Computed values

At the PBE level, the PdNiSi (10-10) surface (P-62m) (5.3 Å slab) shows a N(E) within ~0.2 eV of EF of 0.426 states/eV per atom.
According to PW91, the SiGeC2 (110) surface (P4/mmm) (8.5 Å slab) (remark: doubtful) has a N(E) within ~0.2 eV of EF of 0.369 states/eV per atom.
According to PBE, PtPdSi2 (Pmn21) has a N(E) within ~0.2 eV of EF of 0.228 states/eV per atom.
According to rVV10, a sheet of TiOCl (Pmmn) (1 layer) has a N(E) within ~0.2 eV of EF of 0.559 states/eV per atom.
At the LDA level, the TiVGe2Si2 (100) surface (C2) (8.3 Å slab) shows a N(E) within ~0.2 eV of EF of 0.659 states/eV per atom.
According to PBE+U, a 2D slab of CuSnO2 (P4mm) (number of layers: 1) (remark: doubtful) has a N(E) within ~0.2 eV of EF of 0.240 states/eV per atom.
According to LDA, the (100) surface of TiNbO4 (I-4m2) (3.9 Å film) has a N(E) within ~0.2 eV of EF of 0.375 states/eV per atom.
According to LDA, IrNiGeSi (Pmm2) has a N(E) within ~0.2 eV of EF of 0.296 states/eV per atom and a Fermi-surface average of vF of 5.503 10⁵ m/s.
According to rev-vdW-DF2, a (001) thin film of VC (thickness ≈ 8 Å, Ti substituted for the outermost V) has a N(E) within ~0.2 eV of EF of 0.351 states/eV per atom.
According to r²SCAN, PdNiSi2 (P21/m) has a N(E) within ~0.2 eV of EF of 0.287 states/eV per atom.
According to revPBE, the LaScTe (100) surface (P4/nmm) (11.1 Å slab) has a N(E) within ~0.2 eV of EF of 1.131 states/eV per atom.
At the PBE+D3(BJ) level, VSSe (P63mc) shows a N(E) within ~0.2 eV of EF of 0.406 states/eV per atom, a spin polarization ratio near the Fermi energy of -35.33 % and a maximum site-projected spin moment of 0.736 Bohr magnetons.
At the r²SCAN level, the HfWO4 (100) surface (P-1) (15.0 Å slab) shows a N(E) within ~0.2 eV of EF of 0.221 states/eV per atom.
At the LDA level, a sheet of ZrSnS4 (C2/m) (2 layers) shows a N(E) within ~0.2 eV of EF of 0.127 states/eV per atom.
At the WC level, CoNiAl2 (P4/mmm) shows a N(E) within ~0.2 eV of EF of 0.563 states/eV per atom and a Fermi-surface average of vF of 3.571 10⁵ m/s.
According to revPBE, the FeB (001) surface (Pnma) (4.0 Å slab) has a N(E) within ~0.2 eV of EF of 0.379 states/eV per atom, a spin polarization ratio near the Fermi energy of -34.24 % and a maximum site-projected spin moment of 2.279 Bohr magnetons.
At the r²SCAN+D3(BJ) level, the (010) surface of InSb (Pmmn) (6.1 Å film) shows a N(E) within ~0.2 eV of EF of 0.632 states/eV per atom.
At the PBE level, a (100) thin film of Au5Ag (t_film ≈ 14 Å, surface ∥ parent {111}_cubic) shows a N(E) within ~0.2 eV of EF of 0.292 states/eV per atom.
According to LDA, the TiSiGe (100) surface (C2/m) (20.6 Å slab) has a N(E) within ~0.2 eV of EF of 0.332 states/eV per atom.
At the PBE level, a 2D slab of HfSTe (P63mc) (4-layer slab) (remark: doubtful) shows a N(E) within ~0.2 eV of EF of 0.297 states/eV per atom.
At the PBE+D3 level, the (100) surface of ε-Ag3Sn (Pmmn) (11.9 Å film) shows a N(E) within ~0.2 eV of EF of 0.281 states/eV per atom.
According to RPBE, the PtPdCo2 (110) surface (Pmmm) (8.7 Å slab) has a N(E) within ~0.2 eV of EF of 1.264 states/eV per atom, a spin polarization ratio near the Fermi energy of -72.87 % and a maximum site-projected spin moment of 1.991 Bohr magnetons.
At the BLYP level, the Ta2NbC3 (10-10) surface (P-3m1) (10.9 Å slab) shows a N(E) within ~0.2 eV of EF of 0.440 states/eV per atom.
At the MS2 level, the (10-10) surface of MgAl (R-3m) (6.2 Å film) (remark: doubtful) shows a N(E) within ~0.2 eV of EF of 0.419 states/eV per atom.
According to r²SCAN, the RuNi (10-10) surface (R-3m) (3.8 Å slab) has a N(E) within ~0.2 eV of EF of 1.968 states/eV per atom.
At the PBEsol level, the WGeSi (110) surface (I4mm) (9.2 Å slab) shows a N(E) within ~0.2 eV of EF of 0.564 states/eV per atom.
According to r²SCAN, the (001) surface of PdNiGeSi (P21) (5.6 Å film) has a N(E) within ~0.2 eV of EF of 0.396 states/eV per atom.
According to PBEsol, the (100) surface of TiAl2 (Cmmm) (3.9 Å film) has a N(E) within ~0.2 eV of EF of 0.790 states/eV per atom.
At the PBE+D3 level, a (110) thin film of MgAu (around 9 Å in thickness) shows a N(E) within ~0.2 eV of EF of 0.365 states/eV per atom.
At the PBE+D3 level, the β-SrSi2 (110) surface (6.3 Å slab) shows a N(E) within ~0.2 eV of EF of 0.348 states/eV per atom.
According to PBE, the TaGeSi (0001) surface (P3212) (6.6 Å slab) has a N(E) within ~0.2 eV of EF of 0.749 states/eV per atom.
At the PW91 level, the (100) surface of ScIrSi3 (I4mm) (8.1 Å film) shows a N(E) within ~0.2 eV of EF of 0.406 states/eV per atom.